- tetragonal Cs2ThI4Br2 in I4/mmm: GGA-PBEsol (remark: doubtful) direction-averaged hole mass mh (harmonic mean) 0.896 m_0